DFT results

Compound	Space group	Theory	Result
Sr$_2$Pt$_4$Ga$_3$Sn	P-4m2, No. 115	r2SCAN	mean Bader basin volume (Sr) 18.0 Å³; mean Bader basin volume (Pt) 26.2 Å³; mean Bader basin volume (Ga) 15.0 Å³; mean Bader basin volume (Sn) 20.2 Å³
FePaF$_6$	Immm, No. 71	r2SCAN+U	electron mass (along b) 5.7 m_e; electron mass (along a) 5.9 m_e; electron mass (along c) 11 m_e
Na2Mn3PuS6	C2/m	r2SCAN	volume 19.4 Å³/atom
RbSr2SbO5	Immm	r2SCAN	mean Bader charge (Rb) 0.83 e; mean Bader charge (Sr) 1.59 e; mean Bader charge (Sb) 3.00 e; mean Bader charge (O) -1.40 e
Mg3MnSe4	P2/c	r2SCAN	largest spin moment within a sphere 4.45 μB
Zr$_5$Ru$_6$Sb	Immm, No. 71	r2SCAN	reflectance (450 nm) 51 %; reflectance (550 nm) 51 %; reflectance (633 nm) 50 %; reflectance (650 nm) 49 %
MgGeS$_3$	P2$_1$/c, No. 14	r2SCAN+rVV10	electron mass within layers 0.38 m_e; electron density of states mass 0.48 m_e; effective density of conduction states at 300 K 8.3e+18 per cm³; distance to the next conduction band 0.07 eV; hole mass 1.4 m_e; hole mass within layers 0.98 m_e
Ti$_3$RhC	Cmcm, No. 63	r2SCAN	states at the Fermi level 1.01 per eV per atom